First-principles data

[r2SCAN] Pd2SiGe (P21) (remark: doubtful: it includes the strain energy of another functional's geometry): formation energy per atom = -0.30 eV atom⁻¹
[optB88-vdW] Sc3In2GaN6 (C2/m) (remark: doubtful: it includes the strain energy of another functional's geometry): formation energy per atom = -1.18 eV atom⁻¹
[optB88-vdW] Al3Ga2InP6 (Cm) (remark: doubtful: it includes the strain energy of another functional's geometry): formation energy per atom = -0.53 eV atom⁻¹
[SevenNet-0 (machine-learned potential)] NbTaP2 (Pmm2): formation energy per atom = -0.92 eV atom⁻¹
[SevenNet-0 (machine-learned potential)] Mo2WTa (Cmm2): formation energy per atom = -0.14 eV atom⁻¹
[PBE] orthorhombic tridymite (SiO2) (C2221): formation energy per atom = -2.69 eV atom⁻¹; vs lab value: SiO2 (alpha, P3121): formation enthalpy -910.94 kJ/mol (298 K)
[PBE+D3(BJ)] WSSe (Cm), sheet, 1 layer: formation energy per atom = -0.64 eV atom⁻¹
[PET-OMat-S (machine-learned potential)] Al2In3As2Sb3 (Imm2): formation energy per atom = -0.17 eV atom⁻¹
[PBEsol+D3] CuSbPCl (P3m1), sheet, 1 layer (remark: doubtful: it includes the strain energy of another functional's geometry): formation energy per atom = -0.07 eV atom⁻¹
[PBE] MoReS4 (Cm), sheet, 1 layer (remark: doubtful: it includes the strain energy of another functional's geometry): formation energy per atom = -0.59 eV atom⁻¹
[LDA] Si3GeN4O2 (P1) (remark: doubtful: it includes the strain energy of another functional's geometry): formation energy per atom = -1.75 eV atom⁻¹
[SevenNet-l3i5 (machine-learned potential)] GdKOSe (R3m): formation energy per atom = -2.14 eV atom⁻¹
[r2SCAN] NiIrTi2Ge2 (Pmn21): formation energy per atom = -0.73 eV atom⁻¹
[PET-OMat-S (machine-learned potential)] Ge3Si5 (Amm2): formation energy per atom = 0.02 eV atom⁻¹
[r2SCAN] Cu6TeS2Se3 (P3m1) (remark: doubtful: it includes the strain energy of another functional's geometry): formation energy per atom = -0.16 eV atom⁻¹
[PET-OMAD-S (machine-learned potential)] BaGe3 (R-3m): formation energy per atom = -0.34 eV atom⁻¹
[PET-MAD-S 1.6 (machine-learned potential)] HgAg2SiTe4 (I-42m): formation energy per atom = -0.14 eV atom⁻¹
[PBEsol] VSiC2 (R3m): formation energy per atom = 0.09 eV atom⁻¹
[rev-vdW-DF2] W4Ta2CN5 (Cm): formation energy per atom = -0.60 eV atom⁻¹
[LDA] Ga3AsN2 (Cmc21): formation energy per atom = -0.49 eV atom⁻¹
[MACE-MPA-0 (machine-learned potential)] Co2PBr (P-6m2): formation energy per atom = -0.20 eV atom⁻¹
[PBE] AlFeF5 (Immm): formation energy per atom = -2.82 eV atom⁻¹
[LDA] MoWN2 (Imm2) (remark: doubtful: it includes the strain energy of another functional's geometry): formation energy per atom = -0.85 eV atom⁻¹
[PBE] cubic BaSi2: formation energy per atom = -0.37 eV atom⁻¹; vs lab value: BaSi2 (Pnma): formation enthalpy -0.529 eV/atom (298 K)